Calculated properties

We ran HSE on S on O's site in HfZrO4 (Pc) (on the O site with 2 Hf + 2 Zr neighbours at a mean 2.19 Å, net spin 1 μB at charge +5 and 0 μB at charge +4, in a metastable form at charge +5) (remark: it has rearranged away from the named sites; one charge is never the lowest (negative U); an unsure charge correction; a lower structure may be missing; such energies were too low in their lab check) and found that its vertical emission energy if radiative (electron capture at charge +5) is 4.33 eV.

When v_Al–v_N in AlN (net spin 1 μB at charge +3 and 0 μB at charge +2, in a metastable form at charge +2) is calculated with r²SCAN (remark: the spin is unsure; may be a broken-symmetry spin state; one charge would lose its carrier to a band; such energies were too low in their lab check), the vertical emission energy if radiative (electron capture at charge +3) is 4.55 eV and the vertical photoionization energy (hole release from charge +3) is 0.36 eV.

We ran r²SCAN on As_Si–Zr_Si in alpha-quartz SiO₂ (P3₂21) (net spin 1 μB at charge 0 and 0 μB at charge -1) (remark: one charge is never the lowest (negative U); such energies were too low in their lab check) and found that its vertical emission energy if radiative (electron capture at charge 0) is 1.80 eV, its vertical photoionization energy (electron release from charge -1) is 5.34 eV, its vertical emission energy if radiative (hole capture at charge -1) is 1.27 eV and its vertical photoionization energy (hole release from charge 0) is 4.81 eV.

When a Cu_Zr center in monoclinic ZrO₂ (P2₁/c) (net spin 1 μB at charge 0 and 0 μB at charge -1) is calculated with HSE (remark: the spin is unsure; a lower electronic state was found; such energies were too low in their lab check), the vertical emission energy if radiative (electron capture at charge 0) is 2.71 eV.

We ran DD-r2SCAN on Au on Si's site next to Ga on Si's site in diamond cubic Si (Fd-3m) (net spin 1 μB at charge +1 and 2 μB at charge 0) (remark: the spin is unsure; such values missed their lab check) and found that its vertical emission energy if radiative (electron capture at charge +1) is 0.89 eV, its vertical photoionization energy (electron release from charge 0) is 1.03 eV, its vertical emission energy if radiative (hole capture at charge 0) is 0.12 eV and its vertical photoionization energy (hole release from charge +1) is 0.26 eV.

When Ag on Al's site in α-Al2O3 (R-3c) (net spin 2 μB at charge 0 and 1 μB at charge -1) is calculated with HSE (remark: such energies were too low in their lab check), the vertical emission energy if radiative (electron capture at charge 0) is 4.02 eV, the vertical photoionization energy (electron release from charge -1) is 6.34 eV, the vertical emission energy if radiative (hole capture at charge -1) is 1.77 eV and the vertical photoionization energy (hole release from charge 0) is 4.09 eV.

When W_Hf–Hᵢ in baddeleyite-type HfO₂ (net spin 1 μB at charge +2 and 2 μB at charge +1, in a metastable form at charge +1) is calculated with r²SCAN (remark: the spin is unsure; the pair isn't bound at some charges; such energies were too low in their lab check), the vertical emission energy if radiative (electron capture at charge +2) is 1.07 eV and the vertical photoionization energy (electron release from charge +1) is 2.88 eV.

When a Cr_Ti center in anatase (TiO₂) (net spin 2 μB at charge 0 and 3 μB at charge -1) is calculated with DD-r2SCAN (remark: the host also self-traps holes; such values missed their lab check), the vertical emission energy if radiative (hole capture at charge -1) is 0.82 eV and the vertical photoionization energy (hole release from charge 0) is 3.02 eV.

When Al on Si's site next to interstitial H in 4H-SiC (P63mc) (on the quasi-cubic site of Si, net spin 1 μB at charge -1 and 0 μB at charge -2) is calculated with DD-r2SCAN (remark: one charge is never the lowest (negative U); the pair isn't bound at some charges; such values missed their lab check), the vertical emission energy if radiative (electron capture at charge -1) is 0.91 eV, the vertical photoionization energy (electron release from charge -2) is 2.43 eV, the vertical emission energy if radiative (hole capture at charge -2) is 1.07 eV and the vertical photoionization energy (hole release from charge -1) is 2.59 eV.

When a substitutional vanadium impurity at the Y site in cubic Y₂O₃ (on the Y site with 6 O neighbours at a mean 2.28 Å, net spin 2 μB at charge 0 and 3 μB at charge -1) is calculated with DD-r2SCAN (remark: such values missed their lab check), the vertical emission energy if radiative (electron capture at charge 0) is 0.83 eV and the vertical photoionization energy (electron release from charge -1) is 3.55 eV.

When F_O–v_Ga in β-Ga₂O₃ (C2/m) (on the Ga site with 4 O neighbours at a mean 1.84 Å and the O site with 3 Ga neighbours at a mean 1.91 Å, net spin 3 μB at charge +1 and 2 μB at charge 0, in a metastable form at charge +1) is calculated with r²SCAN (remark: one charge would lose its carrier to a band; such energies were too low in their lab check), the vertical emission energy if radiative (electron capture at charge +1) is 2.39 eV.